DFT results

stumpflite (PtSb), compare: mixture / PBEsol against the same mixture / formation energy with respect to competing phases (PBEsol): -29 meV atom⁻¹